Relaxed structures from a DFT study of W(CO)6 adsorbed on hydroxylated β-Ga2O3(010), with 5.8 terminal OH and 5.8 bridging OH per nm²

They can include metastable forms and reference structures, such as a clean host or a free molecule. Learned potentials proposed many of the starting structures, and made any amorphous part.

A slab (C6Ga48H32O94W), relaxed in r2SCAN+rVV10 with the first 64 atoms held:
181
Lattice="11.595 0 0 -2.9132 11.8541 0 0 0 33" pbc="T T F"
H 0.086 2.013 5
H 5.877 2.017 5.003
H 3.481 5.823 5.08
H 9.279 5.826 5.08
H 0.776 6.104 5.14
H 6.575 6.106 5.142
H 3.143 9.469 5.338
H 8.938 9.467 5.337
O 2.661 6.245 5.365
O 8.458 6.245 5.366
O -0.102 5.953 5.536
O 5.697 5.956 5.538
O 2.764 10.25 5.752
O 8.56 10.249 5.751
O -0.211 1.915 5.909
O 5.583 1.913 5.912
H -0.789 7.461 6.334
H 5.008 7.463 6.335
H 4.661 0.448 6.402
H 10.461 0.448 6.402
H -1.98 11.414 6.382
H 3.818 11.414 6.382
H 4.384 3.201 6.571
H 10.173 3.206 6.567
Ga 0.117 4.928 7.009
Ga 5.914 4.929 7.009
Ga 2.827 6.977 6.999
Ga 8.624 6.977 7
O 1.466 0.061 7.066
O 7.263 0.061 7.067
O -1.32 7.886 7.054
O 4.476 7.888 7.054
O 1.3 11.826 7.138
O 7.098 11.827 7.137
O 1.547 3.789 7.156
O 7.344 3.789 7.156
O 4.306 3.982 7.152
O 10.102 3.982 7.155
O 1.374 8.075 7.207
O 7.172 8.075 7.207
Ga 1.709 9.922 7.244
Ga 7.506 9.922 7.244
Ga 1.116 1.959 7.26
Ga 6.912 1.959 7.261
Ga 2.921 4.041 8.534
Ga 8.717 4.042 8.535
Ga 4.236 1.048 8.644
Ga 10.034 1.049 8.644
O 2.686 2.036 8.598
O 8.483 2.036 8.598
O 0.06 5.902 8.586
O 5.857 5.903 8.587
O 2.857 5.961 8.554
O 8.654 5.961 8.554
Ga -0.029 7.827 8.558
Ga 5.768 7.827 8.558
O 0.17 9.835 8.603
O 5.967 9.835 8.604
Ga -1.381 10.825 8.586
Ga 4.416 10.825 8.587
O 2.834 9.941 8.747
O 8.632 9.941 8.747
O 0.025 1.931 8.768
O 5.823 1.93 8.769
O 4.153 3.981 10.049
O -1.291 7.877 10.042
O 4.506 7.883 10.039
O 1.544 3.848 10.134
O 7.338 3.853 10.134
O 9.948 3.985 10.051
Ga -0.031 4.841 10.075
Ga 5.762 4.848 10.081
Ga 2.9 7.003 10.069
Ga 8.695 7.005 10.069
O 1.329 8.007 10.139
O 7.128 8.016 10.139
O 4.278 0.043 10.184
O 10.072 0.051 10.19
Ga 1.328 1.872 10.217
Ga 7.128 1.876 10.216
Ga 1.545 9.985 10.208
Ga 7.347 9.994 10.213
O -1.402 11.814 10.155
O 4.392 11.82 10.151
O 2.781 2.054 11.647
Ga 2.994 4.044 11.572
Ga 8.783 4.056 11.566
O 0.049 5.889 11.589
O 5.844 5.905 11.589
O 2.819 5.96 11.585
O 8.609 5.971 11.59
Ga -0.128 7.806 11.57
Ga 5.672 7.821 11.568
O 0.092 9.794 11.641
O 5.891 9.806 11.646
Ga 4.354 1.057 11.725
Ga 10.154 1.07 11.732
O 0.178 1.925 11.746
O 5.963 1.931 11.745
O 8.574 2.067 11.651
O 2.706 9.928 11.738
O 8.502 9.943 11.749
Ga -1.477 10.806 11.706
Ga 4.315 10.803 11.693
O 4.294 3.996 13.011
O 10.073 4.011 13.021
O -1.416 7.854 13.022
O 4.374 7.869 13.008
Ga 0.081 4.868 13.111
Ga 5.866 4.905 13.126
Ga 2.799 6.961 13.123
Ga 8.586 6.981 13.126
O 4.293 0.019 13.244
Ga 1.452 1.889 13.24
Ga 7.216 1.907 13.226
O 1.648 3.902 13.174
O 7.424 3.918 13.169
O 1.236 7.938 13.165
O 7.027 7.963 13.166
Ga 1.436 9.944 13.219
Ga 7.234 9.972 13.235
O 4.382 11.83 13.227
O 10.081 0.05 13.263
O -1.416 11.822 13.252
Ga 3.209 4.001 14.549
Ga 8.967 4.014 14.526
Ga -0.304 7.843 14.539
Ga 5.474 7.854 14.533
O 0.056 1.985 14.627
O 2.851 2.142 14.592
O 8.579 2.161 14.608
O 0.069 5.931 14.637
O 0.04 9.694 14.575
O 5.834 9.711 14.606
O 2.831 5.905 14.653
O 8.612 5.922 14.658
O 5.866 5.966 14.65
O 2.753 9.885 14.738
O 8.535 9.9 14.741
Ga 4.261 1.008 14.809
Ga 10.031 1.07 14.815
O 5.906 1.947 14.756
Ga -1.402 10.802 14.799
Ga 4.39 10.819 14.773
H -0.44 5.454 15.338
H 5.351 5.459 15.347
H 3.369 6.415 15.332
H 9.139 6.421 15.346
H 6.481 1.551 15.449
H 0.255 2.562 15.376
H 2.196 10.286 15.447
H 8.001 10.304 15.463
O 10.154 4.094 15.969
O 4.38 4.259 15.978
O -1.374 7.529 16.029
O 4.336 7.607 15.987
H 4.951 3.495 16.116
H 3.759 8.37 16.104
O 10.225 0.036 16.287
O 1.519 11.823 16.285
O 4.386 11.844 16.278
H -1.772 8.317 16.412
O -1.243 11.535 16.435
O 1.48 3.826 16.466
H 0.837 0.059 16.743
H 0.633 11.683 16.669
H 6.451 11.776 16.717
H 9.745 4.327 16.808
H 3.55 11.724 16.753
O 1.5 8.303 16.946
C 1.569 4.552 17.355
C 1.555 7.407 17.658
O 4.862 5.848 18.725
C 3.726 5.844 18.78
W 1.662 5.814 18.922
C -0.378 5.739 18.978
O 10.076 5.658 18.962
C 1.793 4.206 20.194
C 1.724 7.092 20.54
O 1.869 3.307 20.893
O 1.754 7.796 21.437

A slab (C6Ga48H32O94W), relaxed in r2SCAN+rVV10 with the first 64 atoms held:
181
Lattice="11.595 0 0 -2.9132 11.8541 0 0 0 33" pbc="T T F"
H 0.086 2.013 5
H 5.877 2.017 5.003
H 3.481 5.823 5.08
H 9.279 5.826 5.08
H 0.776 6.104 5.14
H 6.575 6.106 5.142
H 3.143 9.469 5.338
H 8.938 9.467 5.337
O 2.661 6.245 5.365
O 8.458 6.245 5.366
O -0.102 5.953 5.536
O 5.697 5.956 5.538
O 2.764 10.25 5.752
O 8.56 10.249 5.751
O -0.211 1.915 5.909
O 5.583 1.913 5.912
H -0.789 7.461 6.334
H 5.008 7.463 6.335
H 4.661 0.448 6.402
H 10.461 0.448 6.402
H -1.98 11.414 6.382
H 3.818 11.414 6.382
H 4.384 3.201 6.571
H 10.173 3.206 6.567
Ga 0.117 4.928 7.009
Ga 5.914 4.929 7.009
Ga 2.827 6.977 6.999
Ga 8.624 6.977 7
O 1.466 0.061 7.066
O 7.263 0.061 7.067
O -1.32 7.886 7.054
O 4.476 7.888 7.054
O 1.3 11.826 7.138
O 7.098 11.827 7.137
O 1.547 3.789 7.156
O 7.344 3.789 7.156
O 4.306 3.982 7.152
O 10.102 3.982 7.155
O 1.374 8.075 7.207
O 7.172 8.075 7.207
Ga 1.709 9.922 7.244
Ga 7.506 9.922 7.244
Ga 1.116 1.959 7.26
Ga 6.912 1.959 7.261
Ga 2.921 4.041 8.534
Ga 8.717 4.042 8.535
Ga 4.236 1.048 8.644
Ga 10.034 1.049 8.644
O 2.686 2.036 8.598
O 8.483 2.036 8.598
O 0.06 5.902 8.586
O 5.857 5.903 8.587
O 2.857 5.961 8.554
O 8.654 5.961 8.554
Ga -0.029 7.827 8.558
Ga 5.768 7.827 8.558
O 0.17 9.835 8.603
O 5.967 9.835 8.604
Ga -1.381 10.825 8.586
Ga 4.416 10.825 8.587
O 2.834 9.941 8.747
O 8.632 9.941 8.747
O 0.025 1.931 8.768
O 5.823 1.93 8.769
O 4.153 3.981 10.049
O -1.292 7.879 10.04
O 4.505 7.878 10.041
O 1.544 3.848 10.135
O 7.339 3.853 10.134
O 9.947 3.984 10.051
Ga -0.032 4.839 10.071
Ga 5.763 4.846 10.08
Ga 2.898 7.001 10.071
Ga 8.696 7.002 10.074
O 1.329 8.011 10.138
O 7.128 8.011 10.14
O 4.277 0.045 10.186
O 10.073 0.048 10.187
Ga 1.329 1.872 10.22
Ga 7.127 1.875 10.215
Ga 1.546 9.988 10.209
Ga 7.348 9.99 10.212
O -1.401 11.816 10.156
O 4.394 11.818 10.152
O 8.574 2.065 11.647
Ga 2.994 4.042 11.57
Ga 8.783 4.053 11.568
O 0.049 5.898 11.577
O 5.846 5.899 11.591
O 2.816 5.958 11.588
O 8.611 5.968 11.597
Ga -0.13 7.815 11.567
Ga 5.672 7.813 11.568
O 0.089 9.801 11.645
O 5.893 9.795 11.642
Ga 4.352 1.061 11.726
Ga 10.154 1.07 11.726
O 0.176 1.926 11.746
O 5.962 1.934 11.744
O 2.779 2.059 11.656
O 2.707 9.935 11.74
O 8.507 9.935 11.743
Ga -1.48 10.814 11.71
Ga 4.322 10.8 11.693
O 4.296 3.997 13.01
O 10.078 4.01 13.016
O -1.418 7.85 13.021
O 4.379 7.86 13.013
Ga 0.076 4.884 13.097
Ga 5.873 4.899 13.128
Ga 2.799 6.964 13.125
Ga 8.593 6.961 13.146
O 4.283 0.027 13.249
O 10.075 0.028 13.239
Ga 7.219 1.903 13.222
O 1.636 3.903 13.183
O 7.432 3.915 13.172
O 1.242 7.949 13.155
O 7.035 7.948 13.179
Ga 1.439 9.95 13.221
Ga 7.238 9.958 13.227
O 4.373 11.829 13.226
Ga 1.43 1.901 13.26
O -1.421 11.832 13.259
Ga 3.212 4.012 14.541
Ga 8.979 3.988 14.536
Ga -0.302 7.849 14.531
Ga 5.482 7.858 14.539
O 8.596 2.141 14.593
O 2.835 2.161 14.62
O 0.097 5.958 14.611
O 0.047 9.696 14.584
O 5.824 9.716 14.584
O 0.056 1.948 14.662
O 5.896 1.957 14.739
O 2.829 5.904 14.653
O 8.648 5.892 14.684
O 5.872 5.959 14.656
O 8.548 9.904 14.72
Ga 4.25 1.023 14.81
Ga 10.031 1.021 14.8
O 2.741 9.888 14.756
Ga -1.397 10.808 14.802
Ga 4.383 10.819 14.773
H -0.047 2.754 15.208
H -0.342 5.467 15.345
H 5.337 5.455 15.338
H 3.349 6.406 15.349
H 9.191 6.401 15.358
H 2.187 10.329 15.447
H 6.471 1.602 15.45
H 8.011 10.259 15.464
O 10.349 4.026 15.847
O 4.359 4.254 15.988
O -1.364 7.532 16.025
O 4.35 7.591 15.995
H 4.92 3.478 16.1
H 3.79 8.353 16.174
O 10.192 0.005 16.284
O 1.524 11.835 16.283
O 4.388 11.829 16.287
H -1.786 8.318 16.382
O -1.216 11.52 16.443
O 7.339 3.849 16.64
H 0.912 0.152 16.72
H 0.636 11.693 16.664
H 3.54 11.733 16.746
H 6.407 11.742 16.691
H 10.084 3.928 16.765
O 7.266 8.205 16.768
C 7.133 4.6 17.489
C 7.105 7.405 17.574
O 3.69 5.988 18.597
C 4.823 5.971 18.692
W 6.875 5.945 18.969
C 8.898 5.912 19.261
O 10.031 5.869 19.406
C 6.649 4.431 20.34
C 6.679 7.364 20.452
O 6.53 3.579 21.091
O 6.582 8.156 21.267

A slab (C6Ga48H32O94W), relaxed in r2SCAN+rVV10 with the first 64 atoms held:
181
Lattice="11.595 0 0 -2.9132 11.8541 0 0 0 33" pbc="T T F"
H 0.086 2.013 5
H 5.877 2.017 5.003
H 3.481 5.823 5.08
H 9.279 5.826 5.08
H 0.776 6.104 5.14
H 6.575 6.106 5.142
H 3.143 9.469 5.338
H 8.938 9.467 5.337
O 2.661 6.245 5.365
O 8.458 6.245 5.366
O -0.102 5.953 5.536
O 5.697 5.956 5.538
O 2.764 10.25 5.752
O 8.56 10.249 5.751
O -0.211 1.915 5.909
O 5.583 1.913 5.912
H -0.789 7.461 6.334
H 5.008 7.463 6.335
H 4.661 0.448 6.402
H 10.461 0.448 6.402
H -1.98 11.414 6.382
H 3.818 11.414 6.382
H 4.384 3.201 6.571
H 10.173 3.206 6.567
Ga 0.117 4.928 7.009
Ga 5.914 4.929 7.009
Ga 2.827 6.977 6.999
Ga 8.624 6.977 7
O 1.466 0.061 7.066
O 7.263 0.061 7.067
O -1.32 7.886 7.054
O 4.476 7.888 7.054
O 1.3 11.826 7.138
O 7.098 11.827 7.137
O 1.547 3.789 7.156
O 7.344 3.789 7.156
O 4.306 3.982 7.152
O 10.102 3.982 7.155
O 1.374 8.075 7.207
O 7.172 8.075 7.207
Ga 1.709 9.922 7.244
Ga 7.506 9.922 7.244
Ga 1.116 1.959 7.26
Ga 6.912 1.959 7.261
Ga 2.921 4.041 8.534
Ga 8.717 4.042 8.535
Ga 4.236 1.048 8.644
Ga 10.034 1.049 8.644
O 2.686 2.036 8.598
O 8.483 2.036 8.598
O 0.06 5.902 8.586
O 5.857 5.903 8.587
O 2.857 5.961 8.554
O 8.654 5.961 8.554
Ga -0.029 7.827 8.558
Ga 5.768 7.827 8.558
O 0.17 9.835 8.603
O 5.967 9.835 8.604
Ga -1.381 10.825 8.586
Ga 4.416 10.825 8.587
O 2.834 9.941 8.747
O 8.632 9.941 8.747
O 0.025 1.931 8.768
O 5.823 1.93 8.769
O -1.29 7.877 10.042
O 4.507 7.879 10.04
O 1.544 3.853 10.135
O 7.34 3.852 10.135
O 4.152 3.986 10.052
O 9.95 3.986 10.051
Ga -0.032 4.849 10.085
Ga 5.764 4.848 10.084
Ga 2.898 7.003 10.07
Ga 8.697 7.003 10.069
O 1.328 8.009 10.14
O 7.126 8.011 10.14
O -1.405 11.819 10.15
O 4.276 0.045 10.185
O 10.073 0.045 10.184
Ga 1.328 1.878 10.214
Ga 7.126 1.878 10.216
Ga 1.546 9.986 10.208
Ga 7.344 9.987 10.21
O 4.393 11.82 10.151
O 2.777 2.062 11.645
O 8.575 2.063 11.649
Ga 2.992 4.053 11.575
Ga 8.79 4.053 11.572
O 0.047 5.894 11.602
O 5.844 5.896 11.599
O 2.815 5.968 11.591
O 8.613 5.968 11.589
Ga -0.129 7.809 11.575
Ga 5.667 7.811 11.57
O 0.092 9.799 11.638
O 5.888 9.8 11.643
Ga 4.353 1.065 11.721
Ga 10.151 1.065 11.721
O 0.167 1.933 11.744
O 5.965 1.932 11.748
O 2.704 9.934 11.741
O 8.501 9.935 11.744
Ga -1.48 10.802 11.692
Ga 4.316 10.804 11.693
O 4.284 3.994 13.023
O 10.084 3.995 13.019
O -1.421 7.871 13.018
O 4.371 7.87 13.011
Ga 0.073 4.887 13.14
Ga 5.865 4.889 13.136
Ga 2.789 6.974 13.129
Ga 8.591 6.979 13.124
O 4.293 0.03 13.241
O 10.083 0.031 13.243
Ga 1.44 1.906 13.221
Ga 7.232 1.909 13.228
O 1.636 3.907 13.176
O 7.429 3.907 13.174
O 1.228 7.955 13.173
O 7.027 7.958 13.168
Ga 1.427 9.954 13.219
Ga 7.227 9.954 13.224
O -1.413 11.832 13.224
O 4.391 11.832 13.228
Ga 8.981 4.02 14.542
Ga 5.469 7.847 14.538
O 2.841 2.143 14.591
O 8.624 2.157 14.609
Ga 3.185 4.006 14.556
O 8.601 5.913 14.641
Ga -0.325 7.859 14.554
O 0.023 9.72 14.582
O 5.833 9.708 14.603
O 0.111 1.957 14.718
O 2.811 5.909 14.651
O 0.048 5.954 14.662
O 5.854 5.957 14.654
O 2.746 9.902 14.733
Ga 4.271 1.031 14.796
Ga 10.06 1.042 14.791
O 5.922 1.951 14.751
O 8.53 9.907 14.756
Ga -1.416 10.826 14.773
Ga 4.39 10.818 14.77
H 3.345 6.408 15.338
H 9.11 6.41 15.347
H -0.487 5.463 15.35
H 5.342 5.462 15.358
H 2.189 10.286 15.448
H 6.488 1.569 15.457
H 0.674 1.652 15.457
H 7.975 10.332 15.453
O 4.319 4.288 16.003
O 10.074 4.285 16.016
O -1.472 7.589 15.994
O 4.341 7.602 15.993
H 3.776 8.367 16.139
H -2.009 8.357 16.207
O 4.408 -0.001 16.284
O 10.205 0.015 16.282
H 4.831 3.516 16.261
H 10.578 3.503 16.258
O -1.384 11.826 16.291
O 4.4 11.839 16.278
O 1.406 3.745 16.625
O 1.429 8.129 16.65
H 0.616 11.746 16.681
H 6.416 11.765 16.687
H -2.218 11.736 16.774
H 3.576 11.718 16.773
C 1.416 4.525 17.469
C 1.429 7.34 17.486
W 1.431 5.923 18.928
C 3.49 5.883 18.904
O 4.629 5.855 18.906
C -0.628 5.968 18.932
O 9.829 5.999 18.949
C 1.412 4.446 20.361
C 1.471 7.377 20.384
O 1.398 3.617 21.146
O 1.497 8.193 21.183

A slab (C6Ga48H32O94W), relaxed in r2SCAN+rVV10 with the first 64 atoms held:
181
Lattice="11.595 0 0 -2.9132 11.8541 0 0 0 33" pbc="T T F"
H 0.086 2.013 5
H 5.877 2.017 5.003
H 3.481 5.823 5.08
H 9.279 5.826 5.08
H 0.776 6.104 5.14
H 6.575 6.106 5.142
H 3.143 9.469 5.338
H 8.938 9.467 5.337
O 2.661 6.245 5.365
O 8.458 6.245 5.366
O -0.102 5.953 5.536
O 5.697 5.956 5.538
O 2.764 10.25 5.752
O 8.56 10.249 5.751
O -0.211 1.915 5.909
O 5.583 1.913 5.912
H -0.789 7.461 6.334
H 5.008 7.463 6.335
H 4.661 0.448 6.402
H 10.461 0.448 6.402
H -1.98 11.414 6.382
H 3.818 11.414 6.382
H 4.384 3.201 6.571
H 10.173 3.206 6.567
Ga 0.117 4.928 7.009
Ga 5.914 4.929 7.009
Ga 2.827 6.977 6.999
Ga 8.624 6.977 7
O 1.466 0.061 7.066
O 7.263 0.061 7.067
O -1.32 7.886 7.054
O 4.476 7.888 7.054
O 1.3 11.826 7.138
O 7.098 11.827 7.137
O 1.547 3.789 7.156
O 7.344 3.789 7.156
O 4.306 3.982 7.152
O 10.102 3.982 7.155
O 1.374 8.075 7.207
O 7.172 8.075 7.207
Ga 1.709 9.922 7.244
Ga 7.506 9.922 7.244
Ga 1.116 1.959 7.26
Ga 6.912 1.959 7.261
Ga 2.921 4.041 8.534
Ga 8.717 4.042 8.535
Ga 4.236 1.048 8.644
Ga 10.034 1.049 8.644
O 2.686 2.036 8.598
O 8.483 2.036 8.598
O 0.06 5.902 8.586
O 5.857 5.903 8.587
O 2.857 5.961 8.554
O 8.654 5.961 8.554
Ga -0.029 7.827 8.558
Ga 5.768 7.827 8.558
O 0.17 9.835 8.603
O 5.967 9.835 8.604
Ga -1.381 10.825 8.586
Ga 4.416 10.825 8.587
O 2.834 9.941 8.747
O 8.632 9.941 8.747
O 0.025 1.931 8.768
O 5.823 1.93 8.769
O 4.151 3.98 10.049
O -1.291 7.875 10.042
O 4.505 7.884 10.04
O 1.543 3.849 10.132
O 7.339 3.85 10.133
O 9.948 3.983 10.051
Ga -0.034 4.842 10.076
Ga 5.763 4.84 10.072
Ga 2.9 7.004 10.072
Ga 8.693 7.005 10.069
O 1.329 8.008 10.14
O 7.127 8.017 10.138
O 4.276 0.045 10.186
O 10.073 0.051 10.19
Ga 1.329 1.871 10.215
Ga 7.129 1.872 10.219
Ga 1.548 9.988 10.212
Ga 7.344 9.994 10.211
O -1.401 11.814 10.156
O 4.394 11.816 10.156
Ga 2.985 4.048 11.564
Ga 8.782 4.048 11.567
O 0.049 5.891 11.59
O 5.842 5.906 11.572
O 2.818 5.964 11.591
O 8.607 5.964 11.586
Ga -0.125 7.806 11.568
Ga 5.67 7.824 11.566
O 0.094 9.789 11.643
O 5.887 9.809 11.647
Ga 4.357 1.063 11.727
Ga 10.149 1.068 11.733
O 0.171 1.93 11.741
O 5.97 1.927 11.74
O 2.779 2.059 11.651
O 8.574 2.066 11.656
O 2.707 9.93 11.743
O 8.502 9.942 11.745
Ga -1.474 10.8 11.704
Ga 4.314 10.813 11.71
O 4.286 4.012 13.009
O 10.073 4.016 13.02
O -1.412 7.846 13.02
O 4.379 7.852 13.02
Ga 0.078 4.874 13.115
Ga 5.87 4.899 13.094
Ga 2.802 6.952 13.141
Ga 8.589 6.974 13.121
O 4.271 0.022 13.24
Ga 1.432 1.885 13.229
O 1.648 3.914 13.165
O 7.424 3.914 13.177
O 1.242 7.931 13.179
O 7.033 7.957 13.152
Ga 1.444 9.951 13.229
Ga 7.237 9.972 13.229
O -1.426 11.819 13.247
O 10.078 0.051 13.266
Ga 7.21 1.9 13.255
O 4.367 11.832 13.255
Ga 3.193 3.985 14.525
Ga 8.982 4.009 14.532
Ga -0.3 7.843 14.534
Ga 5.496 7.861 14.528
O 0.035 2.021 14.61
O 5.827 1.952 14.648
O 2.793 2.143 14.608
O 8.583 2.165 14.619
O 5.891 5.965 14.615
O 0.036 9.696 14.574
O 5.845 9.706 14.587
O 0.077 5.926 14.652
O 2.855 5.889 14.685
O 8.619 5.921 14.657
O 2.756 9.903 14.725
O 8.538 9.885 14.739
Ga 4.219 1.007 14.807
Ga 10.027 1.065 14.826
Ga -1.406 10.803 14.797
Ga 4.402 10.819 14.805
H 5.727 2.76 15.19
H -0.448 5.449 15.344
H 9.153 6.421 15.338
H 0.362 2.409 15.43
H 5.452 5.478 15.35
H 3.403 6.398 15.354
H 2.218 10.277 15.461
H 8.004 10.308 15.452
O 4.55 4.036 15.853
O 10.137 4.123 16
O -1.376 7.541 16.028
O 4.431 7.547 16.024
O 10.274 0.036 16.292
H -1.83 8.329 16.342
H 3.989 8.338 16.345
O 1.502 11.851 16.29
O 4.582 11.542 16.441
O -1.286 11.568 16.422
O 1.512 3.816 16.608
H 6.692 0.146 16.717
H 0.625 11.699 16.683
H 6.487 11.733 16.694
H -2.159 11.844 16.735
H 4.287 3.859 16.759
H 9.682 4.388 16.805
O 1.51 8.283 16.849
C 1.421 4.579 17.465
C 1.429 7.434 17.611
O 9.738 5.852 18.736
C -0.719 5.904 18.824
W 1.326 5.918 18.971
O 4.517 5.822 19.095
C 3.377 5.878 19.063
C 1.233 4.395 20.345
C 1.25 7.306 20.497
O 1.182 3.544 21.105
O 1.21 8.076 21.337
